- wurtzite AlN (P63mc), Ga on Al's site next to Li on Al's site, charge +1, spin 3/2, about Cs symmetry, nucleus: Al with 4 N at 1.87 to 1.89 Å, 3.81 Å from the atom with the most spin, mean of 2 alike: hybrid DFT (HSE06) aluminum-27 nuclear quadrupole coupling eQV_zz/h 3.66 MHz, electric field gradient asymmetry parameter 0.38, atomic spin population (Voronoi partitioning) -0.003 electrons, atomic s spin population ρs (PAW sphere) -0.003 electrons, l = 1 component of the spin population in the atom's PAW sphere -0.005 electrons, atomic d spin population ρd (PAW sphere) 0.004 electrons